LDA predicts that Ag₂LaSrSi₂ (P3̄m1) (remark: doubtful: it includes the strain energy of another functional's geometry) has an enthalpy of formation of -0.48 eV atom⁻¹.
HSE06 predicts that ZnLu₂Mg (P4/mmm) has an enthalpy of formation of -0.22 eV atom⁻¹.
r²SCAN predicts that NaCsO (P4/nmm) has an enthalpy of formation of -1.26 eV atom⁻¹.
LAK gives KScO2 (P4/nmm) an enthalpy of formation of -3.00 eV atom⁻¹.
PBEsol+D3 predicts that B₄AsSb₃ (I4̄2m) has an enthalpy of formation of 0.27 eV atom⁻¹.
HSE06 gives Y2Cl3I3 (P-6) (remark: doubtful: it includes the strain energy of another functional's geometry) an enthalpy of formation of -2.01 eV atom⁻¹.
HSE06 predicts that InIrTaLi (F4̄3m) (remark: doubtful: it includes the strain energy of another functional's geometry) has an enthalpy of formation of -0.56 eV atom⁻¹.
PET-OMAD-S (machine-learned potential) predicts that In3NbS4 (I-43m) has an enthalpy of formation of -0.51 eV atom⁻¹.
LDA gives MgCd2Zn2S5 (R3m) (remark: doubtful: it includes the strain energy of another functional's geometry) an enthalpy of formation of -0.91 eV atom⁻¹.
MS-PBEl gives NiAu₂Sr₂O₂Se₂ (I4/mmm) (remark: doubtful) an enthalpy of formation of -1.16 eV atom⁻¹.
r2SCAN+D3(BJ) gives La₂AsSe (P4/mmm) an enthalpy of formation of -2.12 eV atom⁻¹.
r²SCAN gives Ga₂Fr₂Sb₂O (C2/m) an enthalpy of formation of -0.83 eV atom⁻¹.